1. the gas-phase dissociative ionization e⁻ + LaH(OiPr)2 → La(OiPr)2 + H⁺ + 2 e⁻: r2SCAN-D4//ωB97X-D3(BJ) (remark: not checked against measurements) thermochemical threshold energy at 0 K 16.27 eV
2. gas-phase dissociative electron attachment e⁻ + Ni(CO)(PMe3) → Ni(PMe3)⁻ (as loosely held pieces) + CO: CCSD(T)//ωB97X-D3(BJ) (remark: not checked against measurements; some of this molecule's thresholds have a large triples correction) thermochemical threshold energy at 0 K 2.56 eV
3. dissociation of an isolated ReBr$_{5}$ molecule into ReBr$_{4}$ and Br⁻ upon capture of a free electron: CCSD(T)//ωB97X-D3(BJ) (remark: not checked against measurements) thermochemical threshold energy at 0 K -1.26 eV
4. gas-phase channel e⁻ + W(CO)$_{4}$·C5H5N → W(CO)$_{4}$ + C5H5N•⁺ + 2 e⁻, py: pyridine: B2GP-PLYP-D3(BJ)//ωB97X-D3(BJ) (remark: not checked against measurements) thermochemical threshold energy at 0 K 11.08 eV